Calculated properties

Task: estimate the DFT-PBEsol result for GaBiTe2 (C2/m).
Answer: mean atomic volume 29.7 Å^3/atom

Q: What does SevenNet-l3i5 (machine-learned potential) give for tetragonal Rb5NaO2Te (P4/mmm, tetragonal)?
A: The elastic stiffness coefficient c44 is 6.79 GPa, the isotropic Poisson ratio (VRH) is 0.301, the longitudinal wave velocity of the polycrystalline aggregate is 2.913 km s⁻¹, the v_t (polycrystal) is 1.555 km s⁻¹ and the Θ_D (elastic) is 156.2 K.

Task: estimate the DFT-r2SCAN result for tetragonal intermetallic RuAuZn2 (P4/mmm, tetragonal).
Answer: electrical resistivity at 300 K 6.4 μΩ-cm

Task: estimate the DD-PBE0 result for trigonal rubidium magnesium scandium chloride RbMgScCl6 (P312, trigonal).
Answer: calculated lowest direct band-gap energy E_dir 7.945 eV

Task: estimate the SCAN+rVV10 result for rhombohedral scandium indium gallium nitride ScInGa2N4 (R-3m, rhombohedral).
Answer: calculated lowest direct band-gap energy E_dir 2.248 eV

Task: estimate the DFT-PBEsol result for defect zinc-blende Si3P4.
Answer: longitudinal wave velocity of the polycrystalline aggregate 7.402 km s⁻¹, v_t (polycrystal) 4.542 km s⁻¹, Θ_D (elastic) 567.7 K and directionally averaged hole effective mass (harmonic mean) 0.296 m₀

Task: estimate the DSH result for BaCu2SiSe2Te2 (C2).
Answer: calculated E_gap 2.30 eV

Q: What does DFT-PBEsol give for monoclinic zirconium niobium carbide Zr3Nb3C4 (C2, monoclinic)?
A: The lowest ω_opt(Γ) (< 0 if imaginary) is 145.3 cm^-1, the λ_e-ph is 0.565 and the conduction-electron mean free path at 300 K is 2.602 nm.

Q: What does EV93 give for monoclinic RbC2N2Br (C2/m, monoclinic)?
A: The one-third of the trace of the high-frequency dielectric tensor is 2.213 and the long-wavelength refractive index n_∞ averaged over polarisation directions is 1.488.

Q: What does DFT-PBEsol give for SnPtGe (F-43m)?
A: The mean atomic volume is 20.3 Å^3/atom.

Q: What does DFT-HSE06 give for Na2RhO2F (P-3m1)?
A: The mean atomic volume is 11.1 Å^3/atom.

Task: estimate the DFT-HSE06 result for hexagonal manganese nitride Mn3N (P-6m2, hexagonal).
Answer: lowest ω_opt(Γ) (< 0 if imaginary) 193.4 cm^-1

Q: What does DFT-HSE06 give for tetragonal titanium indium nitride TiIn4N5 (I-4m2, tetragonal)?
A: The mean density of states in a window of roughly ±0.2 eV centred on E_F is 0.143 states/eV per atom.

Q: What does HSE12s give for rhombohedral calcium rhodium arsenide Ca2Rh3As (R-3m, rhombohedral) (biaxially strained by -0.5% in the (0001) plane)?
A: The mean atomic volume is 17.2 Å^3/atom.

Q: What does DFT-PBEsol give for tetragonal KLi4CuO2Se (P4/mmm, tetragonal)?
A: The K_0 is 45 GPa.

Q: What does optB88-vdW give for trigonal molybdenum nitride Mo6N (P-31m, trigonal)?
A: The mean atomic volume is 14.5 Å^3/atom.

Task: estimate the DFT-r2SCAN result for trigonal NaGeO6I (P312, trigonal).
Answer: effective mass of electrons 0.55 m₀

Task: estimate the SevenNet-0+D3(BJ) (machine-learned potential) result for Bi3SbS3Te3 (Pm) (-1.6% uniaxial strain along [010]).
Answer: mean atomic volume 28.9 Å^3/atom

Q: What does vdW-DF-C09 give for cubic intermetallic CoAl2 (Fm-3m, cubic) (in the unit cell of PtAl2)?
A: The mean density of states in a window of roughly ±0.2 eV centred on E_F is 0.736 states/eV per atom, the mean Fermi velocity ⟨v_F⟩ is 5.037 10⁵ m/s and the maximum atom-resolved spin moment is 0.000 μ_B.

Task: estimate the DFT-PBEsol result for tetragonal Be2Mg2STe3 (P-4m2, tetragonal) (remark: without LO-TO splitting).
Answer: highest Γ-point phonon frequency 479 cm^-1

Task: estimate the DFT (LDA) result for hexagonal intermetallic BaPt3Ag2 (P6/mmm, hexagonal) (in the unit cell of BaPt3Cu2).
Answer: mean density of states in a window of roughly ±0.2 eV centred on E_F 0.505 states/eV per atom

Task: estimate the DFT (LDA) result for sulvanite Cu3NbTe4.
Answer: formation energy from the elements -0.26 eV per atom

Q: What does DFT (LDA) give for cubic bismuth iron oxide Bi3FeO (Pm-3m, cubic) (remark: not the ground state; without LO-TO splitting)?
A: The highest Γ-point phonon frequency is 247 cm^-1.

Q: What does DFT-PBEsol give for CaGe4O9 (C2) (-1% biaxial strain in the (010) plane)?
A: The calculated E_gap is 3.27 eV.